With r²SCAN, we obtain for ScNi2Ge in Fm-3m (spin-orbit: if heavy) a line resistivity at 8 nm linewidth and 300 K (square cross-section, r2SCAN with any spin-orbit coupling correction) of 109.2 uOhm cm. With r²SCAN, we obtain for Ti3InC2 in P63/mmc a line resistivity at 8 nm linewidth and 300 K (square cross-section, r2SCAN with any spin-orbit coupling correction) of 22.5 uOhm cm, a Drude relaxation time at room temperature (r2SCAN, with any spin-orbit correction) of 28.6 fs, a resistivity due to phonon scattering at 77 K, calculated with Ziman's formula of 1.28 uOhm cm, a plasma energy ħω_p calculated with r2SCAN, including any SOC shift of 3.47 eV, a (1/ρ)(dρ/dT) of the phonon-limited resistivity at room temperature in r2SCAN with any SOC correction of 0.441 % per K and a resistivity anisotropy ρ_max/ρ_min (r2SCAN, with any spin-orbit correction) of 3.92. With r²SCAN, we obtain for ScCoNiSi3 in I4/mmm (spin-orbit: if heavy) a line resistivity at 8 nm linewidth and 300 K (square cross-section, r2SCAN with any spin-orbit coupling correction) of 45.6 uOhm cm. Calculations on Zr₃GeN in Cmcm with r²SCAN yield a line resistivity at 8 nm linewidth and 300 K (square cross-section, r2SCAN with any spin-orbit coupling correction) of 28.6 uOhm cm, a Drude relaxation time at room temperature (r2SCAN, with any spin-orbit correction) of 12.6 fs, a phonon contribution to the resistivity at 77 K from Ziman's formula with the r2SCAN functional and any spin-orbit coupling (SOC) correction of 4.18 uOhm cm, a plasma energy ħω_p calculated with r2SCAN, including any SOC shift of 3.25 eV, a temperature coefficient of the phonon-limited resistivity at room temperature of 0.393 % per K and a resistivity anisotropy ρ_max/ρ_min (r2SCAN, with any spin-orbit correction) of 4.03. Calculations on Sc₂Rh₆B in Fm3̄m with r²SCAN yield a line resistivity at 8 nm linewidth and 300 K (square cross-section, r2SCAN with any spin-orbit coupling correction) of 22.7 uOhm cm, a Drude relaxation time at room temperature (r2SCAN, with any spin-orbit correction) of 14.8 fs, a phonon contribution to the resistivity at 77 K from Ziman's formula with the r2SCAN functional and any spin-orbit coupling (SOC) correction of 1.64 uOhm cm, a plasma energy ħω_p calculated with r2SCAN, including any SOC shift of 5.29 eV, a (1/ρ)(dρ/dT) of the phonon-limited resistivity at room temperature in r2SCAN with any SOC correction of 0.371 % per K and a resistivity anisotropy ρ_max/ρ_min (r2SCAN, with any spin-orbit correction) of 1.00. With r²SCAN, we obtain for SrPd₄Ga₆ in P6̄m2 a line resistivity at 8 nm linewidth and 300 K (square cross-section, r2SCAN with any spin-orbit coupling correction) of 19.4 uOhm cm, a Drude relaxation time at room temperature (r2SCAN, with any spin-orbit correction) of 8.2 fs, a phonon contribution to the resistivity at 77 K from Ziman's formula with the r2SCAN functional and any spin-orbit coupling (SOC) correction of 4.30 uOhm cm, a plasma energy ħω_p calculated with r2SCAN, including any SOC shift of 5.32 eV, a (1/ρ)(dρ/dT) of the phonon-limited resistivity at room temperature in r2SCAN with any SOC correction of 0.346 % per K and a resistivity anisotropy ρ_max/ρ_min (r2SCAN, with any spin-orbit correction) of 2.63. With r²SCAN, we obtain for Ti₂NbC₃ in Immm (spin-orbit: if heavy) a line resistivity at 8 nm linewidth and 300 K (square cross-section, r2SCAN with any spin-orbit coupling correction) of 23.0 uOhm cm. Calculations on Mn5Si3-type Zr₅Si₃ with r²SCAN yield a line resistivity at 8 nm linewidth and 300 K (square cross-section, r2SCAN with any spin-orbit coupling correction) of 33.7 uOhm cm, a Drude relaxation time at room temperature (r2SCAN, with any spin-orbit correction) of 16.2 fs, a phonon contribution to the resistivity at 77 K from Ziman's formula with the r2SCAN functional and any spin-orbit coupling (SOC) correction of 5.11 uOhm cm, a plasma energy ħω_p calculated with r2SCAN, including any SOC shift of 2.80 eV, a temperature coefficient of the phonon-limited resistivity at room temperature of 0.375 % per K and a resistivity anisotropy ρ_max/ρ_min (r2SCAN, with any spin-orbit correction) of 2.04. Calculations on Zr₂Pd₃Cd in P4mm with r²SCAN yield a line resistivity at 8 nm linewidth and 300 K (square cross-section, r2SCAN with any spin-orbit coupling correction) of 43.2 uOhm cm, a Drude relaxation time at room temperature (r2SCAN, with any spin-orbit correction) of 13.6 fs, a phonon contribution to the resistivity at 77 K from Ziman's formula with the r2SCAN functional and any spin-orbit coupling (SOC) correction of 5.38 uOhm cm, a plasma energy ħω_p calculated with r2SCAN, including any SOC shift of 3.53 eV, a (1/ρ)(dρ/dT) of the phonon-limited resistivity at room temperature in r2SCAN with any SOC correction of 0.351 % per K and an electrical resistivity anisotropy ratio (max/min) of 1.42. Calculations on Ti₃CN₂ in Immm with r²SCAN yield a line resistivity at 8 nm linewidth and 300 K (square cross-section, r2SCAN with any spin-orbit coupling correction) of 18.9 uOhm cm, a Drude scattering time τ at room temperature of 8.08 fs, a phonon contribution to the resistivity at 77 K from Ziman's formula with the r2SCAN functional and any spin-orbit coupling (SOC) correction of 0.80 uOhm cm, a Drude plasma frequency calculated with r2SCAN of 6.28 eV, a (1/ρ)(dρ/dT) of the phonon-limited resistivity at room temperature in r2SCAN with any SOC correction of 0.479 % per K and a resistivity anisotropy ρ_max/ρ_min (r2SCAN, with any spin-orbit correction) of 1.39. With r²SCAN, we obtain for BaPd₂P₂ in I4/mmm a line resistivity at 8 nm linewidth and 300 K (square cross-section, r2SCAN with any spin-orbit coupling correction) of 58.6 uOhm cm, a Drude scattering time τ at room temperature of 2.81 fs, a phonon contribution to the resistivity at 77 K from Ziman's formula with the r2SCAN functional and any spin-orbit coupling (SOC) correction of 18.54 uOhm cm, a Drude plasma frequency calculated with r2SCAN of 4.71 eV, a (1/ρ)(dρ/dT) of the phonon-limited resistivity at room temperature in r2SCAN with any SOC correction of 0.340 % per K and a resistivity anisotropy ρ_max/ρ_min (r2SCAN, with any spin-orbit correction) of 2.40. Calculations on KAg₃In₂ in Cmcm with r²SCAN yield a line resistivity at 8 nm linewidth and 300 K (square cross-section, r2SCAN with any spin-orbit coupling correction) of 33.1 uOhm cm, a Drude relaxation time at room temperature (r2SCAN, with any spin-orbit correction) of 12.2 fs, a phonon contribution to the resistivity at 77 K from Ziman's formula with the r2SCAN functional and any spin-orbit coupling (SOC) correction of 8.29 uOhm cm, a plasma energy ħω_p calculated with r2SCAN, including any SOC shift of 3.30 eV, a (1/ρ)(dρ/dT) of the phonon-limited resistivity at room temperature in r2SCAN with any SOC correction of 0.340 % per K and an electrical resistivity anisotropy ratio (max/min) of 9.09. With r²SCAN, we obtain for Y3Zr2N4 in C2/m (spin-orbit: if heavy) a line resistivity at 8 nm linewidth and 300 K (square cross-section, r2SCAN with any spin-orbit coupling correction) of 68.4 uOhm cm. Calculations on Sc4GeS2 in I4/mmm (spin-orbit: if heavy) with r²SCAN yield a line resistivity at 8 nm linewidth and 300 K (square cross-section, r2SCAN with any spin-orbit coupling correction) of 54.9 uOhm cm. Calculations on YNiRh2Si2 in Imma with r²SCAN yield a line resistivity at 8 nm linewidth and 300 K (square cross-section, r2SCAN with any spin-orbit coupling correction) of 42.2 uOhm cm, a Drude relaxation time at room temperature (r2SCAN, with any spin-orbit correction) of 25.7 fs, a phonon contribution to the resistivity at 77 K from Ziman's formula with the r2SCAN functional and any spin-orbit coupling (SOC) correction of 2.87 uOhm cm, a plasma energy ħω_p calculated with r2SCAN, including any SOC shift of 3.00 eV, a (1/ρ)(dρ/dT) of the phonon-limited resistivity at room temperature in r2SCAN with any SOC correction of 0.381 % per K and a resistivity anisotropy ρ_max/ρ_min (r2SCAN, with any spin-orbit correction) of 1.13. With r²SCAN, we obtain for Sc2PS in R-3m (spin-orbit: if heavy) a line resistivity at 8 nm linewidth and 300 K (square cross-section, r2SCAN with any spin-orbit coupling correction) of 31.2 uOhm cm. Calculations on Y₅In₂O₂ in Imma with r²SCAN yield a line resistivity at 8 nm linewidth and 300 K (square cross-section, r2SCAN with any spin-orbit coupling correction) of 89.8 uOhm cm, a Drude relaxation time at room temperature (r2SCAN, with any spin-orbit correction) of 12.0 fs, a phonon contribution to the resistivity at 77 K from Ziman's formula with the r2SCAN functional and any spin-orbit coupling (SOC) correction of 20.49 uOhm cm, a Drude plasma frequency calculated with r2SCAN of 1.92 eV, a (1/ρ)(dρ/dT) of the phonon-limited resistivity at room temperature in r2SCAN with any SOC correction of 0.360 % per K and a resistivity anisotropy ρ_max/ρ_min (r2SCAN, with any spin-orbit correction) of 2.31. Calculations on Ni3Si in Pm-3m with r²SCAN yield a line resistivity at 8 nm linewidth and 300 K (square cross-section, r2SCAN with any spin-orbit coupling correction) of 61.6 uOhm cm, a Drude scattering time τ at room temperature of 34.7 fs, a phonon contribution to the resistivity at 77 K from Ziman's formula with the r2SCAN functional and any spin-orbit coupling (SOC) correction of 5.07 uOhm cm, a Drude plasma frequency calculated with r2SCAN of 1.97 eV, a (1/ρ)(dρ/dT) of the phonon-limited resistivity at room temperature in r2SCAN with any SOC correction of 0.375 % per K and a resistivity anisotropy ρ_max/ρ_min (r2SCAN, with any spin-orbit correction) of 1.00. Calculations on Sc₃SiSe₂ in P3̄m1 (spin-orbit: if heavy) with r²SCAN yield a line resistivity at 8 nm linewidth and 300 K (square cross-section, r2SCAN with any spin-orbit coupling correction) of 54.3 uOhm cm. Calculations on CaZn5 in P6/mmm with r²SCAN yield a line resistivity at 8 nm linewidth and 300 K (square cross-section, r2SCAN with any spin-orbit coupling correction) of 16.9 uOhm cm, a Drude scattering time τ at room temperature of 10.1 fs, a phonon contribution to the resistivity at 77 K from Ziman's formula with the r2SCAN functional and any spin-orbit coupling (SOC) correction of 2.23 uOhm cm, a Drude plasma frequency calculated with r2SCAN of 6.30 eV, a (1/ρ)(dρ/dT) of the phonon-limited resistivity at room temperature in r2SCAN with any SOC correction of 0.352 % per K and a resistivity anisotropy ρ_max/ρ_min (r2SCAN, with any spin-orbit correction) of 1.53.